rev-vdW-DF2 run on Si0.25Ge0.75(001)-(2×1) with all other surface sites capped by H, band of the antisymmetric stretch of H bonded to B and Si (mixed with the symmetric stretch of H bonded to B and Si; one mode per cell) at the reacting site after the step B2H6(g) → BH3* + BH3(g) (at the two atoms of one dimer (bare Si and bare Si)), 2.5 nm² cell (remark: the product may have lower forms) finished: ν̃_harm = 1265 cm⁻¹
r2SCAN+rVV10 run on alpha-cristobalite SiO2(101) with mixed OSiMe3/OH termination (2.4 and 2.4 groups/nm², respectively), band of the umbrella of CH3 bonded to Si (5 modes per cell) at the reacting site after the step O-H* + SiMe3(NMe2) → O-SiMe3* + HNMe2, 1.6 nm² cell (remark: such values missed their lab check in r2SCAN+rVV10; one of several forms of this termination; the product may have lower forms) finished: harmonic vibrational frequency (intensity-weighted average) = 1262 cm⁻¹, harmonic freq. (deuterated, H → D) = 1004 cm⁻¹
DFT-PBEsol run on α-Al2O3(0001) (hydroxylated, bridging OH: 15.3 nm⁻²), band of the bend of OH bonded to two Al and Hf (the lower in wavenumber of 2 such; 2 modes per cell) at the reacting site before the step O-H* + O-Hf(OH)3* → (O)2Hf(OH)2* + H2O (earlier: HfCl4 binds at O-H and loses Cl as HCl, then H2O replaces the grafted group's Cl with OH, releasing HCl (three times)), 1.4 nm² cell (remark: such values missed their lab check in r2SCAN+rVV10; less sure, as it couples to atoms that were held) finished: harmonic vibrational frequency (intensity-weighted average) = 822 cm⁻¹
r2SCAN+rVV10 run on bare (111)-oriented Ir, band of the C-H stretch of CH3 bonded to O (the 3rd highest in wavenumber of 3 such; one mode per cell) at the reacting site before the step OMe* + H* → MeOH (earlier: MeOH dissociates at a bond to H), 1.0 nm² cell (remark: such values missed their lab check in r2SCAN+rVV10) finished: ν̃_harm = 2798 cm⁻¹, anharmonicity-corrected wavenumber (Morse model) = 2646 cm⁻¹, harmonic freq. (deuterated, H → D) = 2013 cm⁻¹
DFT-r2SCAN run on ferroelectric orthorhombic HfO2, O_i-H_i complex, charge -1, at a 3-fold site of O, C1 symmetry, local vibrational mode: the 2nd highest of 3, a bend or wag of H across its bond to O finished: ν_harm = 1110 cm⁻¹, harmonic frequency ω with the defect oxygen atom labeled as ¹⁸O instead of ¹⁶O = 1107 cm⁻¹
RPBE run on diamond-cubic Ge [Fd-3m, cubic], H_i-S_Ge complex, at the measured lattice, charge +1, C3v symmetry, local vibrational mode: the 3rd highest of 3, 2-fold degenerate (remark: the cell may be too small) finished: ω_harm (64-site cell, 1 k-point) = 305 cm⁻¹
r2SCAN+rVV10 run on β-Si3N4(0001) with surface densities of 6.0 nm⁻² for NH2 and 6.0 nm⁻² for NH, band of the antisymmetric N-H stretch of weakly hydrogen-bonded NH2 bonded to Si (3 modes per cell) at the reacting site before the step N-H* + Si(nPr)(OMe)3 → N-Si(nPr)(OMe)2* + MeOH, 1.5 nm² cell (remark: such values missed their lab check in r2SCAN+rVV10) finished: harmonic vibrational frequency (intensity-weighted average) = 3600 cm⁻¹, harmonic freq. (deuterated, H → D) = 2654 cm⁻¹
rev-vdW-DF2 run on bare (0001)-oriented Ru, band of the antisymmetric Ru-O stretch of O bonded to C and three Ru (mixed with the skeletal bend at Ru bonded to O and 9 Ru; 2 modes per cell) at the reacting site before the step OMe* → H2C=O* + H* (earlier: OMe is adsorbed alone), 1.0 nm² cell (remark: such values missed their lab check in r2SCAN+rVV10) finished: harmonic vibrational frequency (intensity-weighted average) = 325 cm⁻¹
r2SCAN+rVV10 run on bare (110)-oriented Mo, band of the rock of CH3 bonded to Mo and Si (the 3rd highest in wavenumber of 3 such; one mode per cell) at the reacting site after the step SiHMe3 → SiMe3* + H*, 1.1 nm² cell (remark: such values missed their lab check in r2SCAN+rVV10; the product may have lower forms) finished: ν̃_harm = 707 cm⁻¹, harmonic freq. (deuterated, H → D) = 529 cm⁻¹
DFT-PBEsol run on hydroxylated m-ZrO2(001) (7.5 μ-OH per nm²), band of the bend of OH bonded to Mo and two Zr (the lower in wavenumber of 2 such; one mode per cell) at the reacting site after the step O-H* + MoO2Cl2 → O-MoO2Cl* + HCl, 1.1 nm² cell (remark: such values missed their lab check in r2SCAN+rVV10; the product may have lower forms; less sure, as it couples to atoms that were held) finished: ν̃_harm = 563 cm⁻¹
DFT-PBEsol run on H-terminated Si(110) (apart from the reaction site), band of the Si-H stretch of SiH bonded to three Si (2 modes per cell) at the reacting site after the step PH3(g) → PH2* + H* (at two bonded surface atoms (bare Ge and bare Ge)), 1.3 nm² cell (remark: the product may have lower forms) finished: harmonic vibrational frequency (intensity-weighted average) = 2090 cm⁻¹
r2SCAN+rVV10 run on H-covered Al0.25Ga0.75N(0001), band of the Ga-H stretch of GaH bonded to three N (2 modes per cell) at the reacting site before the step H* + H* → H2(g) (at two neighbouring top atoms (Ga-H and Ga-H); with H on three top atoms in four), 1.0 nm² cell finished: harmonic vibrational frequency (intensity-weighted average) = 2011 cm⁻¹, anharmonicity-corrected wavenumber (Morse model) = 1941 cm⁻¹, harmonic freq. (deuterated, H → D) = 1431 cm⁻¹